orthorhombic rubidium copper vanadium oxide (Rb<sub>2</sub>CuVO<sub>4</sub>) [No. 62] was studied in r²SCAN, where its E<sub>f</sub> equals -2.06 eV atom⁻¹.
tetragonal yttrium scandium germanide (YSc<sub>2</sub>Ge) [No. 123] was studied in r²SCAN, where its E<sub>f</sub> equals -0.60 eV atom⁻¹.
Within r²SCAN, Ba3IrO5 [P4bm] is found to have an E<sub>f</sub> of -2.25 eV atom⁻¹.
monoclinic AuRhGe<sub>2</sub>S<sub>6</sub> [No. 15] was studied in r2SCAN+rVV10, where its E<sub>f</sub> equals -0.24 eV atom⁻¹.
rhombohedral magnesium manganese molybdenum oxide (MgMn<sub>2</sub>MoO<sub>6</sub>) [No. 146] was studied in r2SCAN+U, where its E<sub>f</sub> equals -2.21 eV atom⁻¹.
Within r²SCAN, tetragonal intermetallic Fe<sub>4</sub>Rh<sub>3</sub>Ir<sub>9</sub> [No. 123] is found to have an E<sub>f</sub> of -0.10 eV atom⁻¹.
Zn3AlAs3 [P-4m2] was studied in r2SCAN+rVV10, where its E<sub>f</sub> equals -0.30 eV atom⁻¹.
Within r²SCAN, monoclinic copper ruthenium oxide (Cu<sub>2</sub>RuO<sub>6</sub>) [No. 10] is found to have an E<sub>f</sub> of -0.55 eV atom⁻¹.
rhombohedral copper gallium oxide (CuGa<sub>3</sub>O<sub>6</sub>) [No. 148] was studied in r²SCAN, where its E<sub>f</sub> equals -1.69 eV atom⁻¹.
Within r²SCAN, monoclinic titanium tantalum carbide (TiTa<sub>3</sub>C) [No. 11] is found to have an E<sub>f</sub> of -0.37 eV atom⁻¹.
Experiment gives Cu3Sb (phase not stated) a formation enthalpy of -2.5 kcal/mol, or -0.0271 eV/atom (298 K). Within r2SCAN+rVV10, Cu3Sb [Fm-3m] (no spin) is found to have an E<sub>f</sub> of 0.20 eV atom⁻¹.
Within r²SCAN, tetragonal lanthanum zinc oxide (La<sub>2</sub>ZnO<sub>2</sub>) [No. 139] is found to have an E<sub>f</sub> of -2.49 eV atom⁻¹.